DFT-r2SCAN run on HfCo5Al4 [P4/mmm, no. 123] finished: V/N = 12.3 A^3/atom
DFT-r2SCAN run on ScZr2Al [I-4m2] finished: V/N = 21.1 A^3/atom
DFT-r2SCAN run on LuAg2 [I4/mmm, no. 139] finished: V/N = 20.1 A^3/atom
r²SCAN+rVV10 run on Ba5RhI5 [C2/m, no. 12] finished: V/N = 45.0 A^3/atom
r²SCAN+rVV10 run on NbOIBr2 [C2, no. 5] finished: V/N = 27.7 A^3/atom
DFT-r2SCAN run on Ca3In2(SeO3)6 [R-3c, no. 167] finished: V/N = 15.1 A^3/atom
DFT-r2SCAN run on MgNi3Ga2 [P6/mmm] finished: V/N = 14.3 A^3/atom
r²SCAN+U run on Ba6UO8 [Fm-3m, no. 225] finished: V/N = 21.9 A^3/atom
DFT-r2SCAN run on Na2Pt(SeO3)2 [C2/m, no. 12] finished: V/N = 15.8 A^3/atom
DFT-r2SCAN run on HfPd14Zn [P4/mmm, no. 123] finished: V/N = 15.1 A^3/atom
r²SCAN+rVV10 run on Cs2Tl2Se3 [C2/m, no. 12] finished: V/N = 38.4 A^3/atom
r²SCAN+U+rVV10 run on CaFe2I8 [C2/m] finished: V/N = 40.8 A^3/atom
r²SCAN+rVV10 run on Mn2NbTe3 [P2_1/m, no. 11] finished: V/N = 26.7 A^3/atom
r²SCAN+rVV10 run on La8NTe3S3 [R-3m] finished: V/N = 30.1 A^3/atom
DFT-r2SCAN run on FeCo3B4 [Pm, no. 6] finished: V/N = 7.7 A^3/atom
r²SCAN+rVV10 run on Sr3In2O5Br2 [I4/mmm, no. 139] finished: V/N = 18.1 A^3/atom
DFT-r2SCAN run on LiSbSiO5 [C2/c, no. 15] finished: V/N = 11.6 A^3/atom
DFT-r2SCAN run on Ca6RuO8 [Fm-3m, no. 225] finished: V/N = 14.0 A^3/atom
DFT-r2SCAN run on La2MgPd3Ge4 [P-4m2, no. 115] finished: V/N = 20.1 A^3/atom
DFT-r2SCAN run on Ta10Ge6B [P-31m, no. 162] finished: V/N = 15.8 A^3/atom
DFT-r2SCAN run on CsNa2HgF6 [C2/m, no. 12] finished: V/N = 15.9 A^3/atom
r²SCAN+U run on V(BF4)2 [C2/c, no. 15] finished: V/N = 14.0 A^3/atom
r²SCAN+U+rVV10 run on Zn2MnCl6 [C2/c, no. 15] finished: V/N = 23.1 A^3/atom
DFT-r2SCAN run on Li5PtO5 [C2/m, no. 12] finished: V/N = 9.4 A^3/atom